Calculated properties

crystal  space group  case  functional  remark  result
TiNbCN  C2/m, no. 12  -  r²SCAN  -  density of states within about 0.4 eV of the Fermi level 0.370 states/eV per atom
Mg3Ga (11-20)  P-6m2, no. 187  9.5 Å film  LDA  doubtful  density of states within about 0.2 eV of the Fermi level 0.428 states/eV per atom
La3Co2Sn7  P2/m, no. 10  Pt atom occupying a Co lattice site (PtCo), 1 in 4  PBEsol  -  lattice constant a 4.607 Å; lattice constant b 4.577 Å; lattice constant c 13.96 Å; mean distance from the doped site to its 5 nearest neighbours 2.635 Å; change in volume per atom 1.527 %
Ru4Rh3Ni (11-20)  P-6m2, no. 187  4.0 Å film  r²SCAN+rVV10  -  net magnetic moment 0.69 μB per atom
SrLaAg2Ge2  P-3m1  neutral Ag vacancy, 24-atom cell, from the pure elements  r²SCAN+SOC  doubtful: it includes the strain energy of another functional's geometry  formation energy 1.06 eV
Ta2MoPd (110)  P4/mmm, no. 123  11.4 Å film  LDA  doubtful  density of states within about 0.2 eV of the Fermi level 0.739 states/eV per atom
Ru3PtGa4 (10-10)  R-3m, no. 166  6.1 Å film  r²SCAN  -  density of states within about 0.2 eV of the Fermi level 0.717 states/eV per atom
Ca2MnV2O8  C2/m  -  HSE06  -  largest spin moment on one atom 2.733 μB; energy of mixing from Ca2V3O8 and Ca2Mn3O8 in the C2/m structure -7.730 meV/atom
Sc3CP (110)  Cmcm, no. 63  6.6 Å film  r²SCAN+D3(BJ)  -  computed band gap 0.00 eV
LaY5Ir2O14  C2/m, no. 12  -  HISS  doubtful  computed band gap 1.85 eV
Ga7N3As4  R3, no. 146  O atom occupying a N lattice site (ON), 1 in 6  r²SCAN  -  substitution energy -1.24 eV
Zn3S2Te  Cc, no. 9  P atom occupying a S lattice site (PS) (site 1 of 2), 1 in 12  r²SCANh  doubtful  net spin moment of the cell 0.500 μB; largest spin moment on one atom 0.068 μB
PtAgCu5Al (11-20)  R3m, no. 160  6.2 Å film  EAM (force field)  -  surface energy 1.47 J/m²
H2InAsO5  P-1  Sn substituting for As, 1 in 4  r²SCAN+D3(BJ)  -  net spin moment of the cell 1 μB; largest spin moment on one atom 0.654 μB
ZrNbV4Ir2  Pm, no. 6  -  PBEsol  -  density of states within about 0.4 eV of the Fermi level 0.849 states/eV per atom; energy of mixing from ZrNb5Ir2 and ZrV5Ir2 in the P-4m2 structure 16.28 meV/atom
NaHF2  Pnnm, no. 58  Hg atom occupying a Na lattice site (HgNa), 1 in 8  SCAN+rVV10  doubtful: it includes the strain energy of another functional's geometry  substitution energy 5.11 eV
BaGa2B2O7  R32  -  r²SCAN  -  onset of strong absorption (10 per μm) 6.290 eV; reflectance at 589 nm 5.646 %; refractive index at 589 nm 1.623; extinction coefficient at 589 nm 0.000; refractive index at 193 nm 1.913; extinction coefficient at 193 nm 0.179
Nb2W2Mo  Fmm2, no. 42  -  PBEsol  -  lowest optical phonon at the zone centre (negative if imaginary) 80.74 cm⁻¹
SrNi2Ga2  -  (001) film, about 9 Å thick (on the ordered crystal's own axes), with Pt for the outermost Ni  r²SCAN  -  work function 3.86 eV
Sr2AlO3H  I4mm, no. 107  neutral Al-site vacancy (VAl), 35-atom cell  r²SCAN+D3(BJ)-ATM  -  net spin moment of the cell 3 μB; largest spin moment on one atom 0.649 μB
La3Pd  -  (100)-oriented slab, about 7 Å thick, with Y for the outermost La  LDA  -  computed band gap 0.00 eV
Zn2InSb2 (10-11)  P-3m1, no. 164  13.4 Å film  TASK  -  density of states within about 0.2 eV of the Fermi level 0.325 states/eV per atom
Sc5In4Ga  P4/mmm  (110) surface, 9.0 Å film  PBEsol  -  work function 3.81 eV
SrAuZnSi2 (100)  I-4m2, no. 119  4.3 Å film  N12  -  density of states within about 0.2 eV of the Fermi level 0.327 states/eV per atom
Y2Hf3Zn2  R3m, no. 160  Cd atom occupying a Zn lattice site (CdZn) (next to 4 Hf, 4 Y and 3 Zn), 1 in 8  r²SCAN+D3(BJ)-ATM+SOC  doubtful: it includes the strain energy of another functional's geometry  substitution energy 0.32 eV
Li2SiTeO6  R3, no. 146  -  DD-RSH-CAM  -  computed widest gap near the Fermi level 7.952 eV; computed gap between filled and empty levels 7.952 eV
Ba2IrNiZn6  R-3m  (11-20) surface, 13.2 Å film  r²SCAN+rVV10  -  density of states within about 0.2 eV of the Fermi level 0.405 states/eV per atom
BaRuP  P4/nmm  (100) surface, 4.0 Å film  HSEsol+SOC  -  computed band gap 0.00 eV
HfCoNiGa (110)  F-43m, no. 216  8.5 Å film  r²SCAN+rVV10  -  work function 4.32 eV
Al4NP2As  Pmm2, no. 25  -  LAK  -  computed widest gap near the Fermi level 1.474 eV; computed gap between filled and empty levels 1.474 eV
Cd3Zn2SeTe4  R3m  -  HSE06  -  volume 31.5 Å³ per atom
Pd3In  Pm-3m, no. 221  Li atom occupying an In lattice site (LiIn), 1 in 8  r²SCAN  -  lattice constant a 3.990 Å; mean distance from the doped site to its 12 nearest neighbours 2.803 Å; change in volume per atom -1.097 %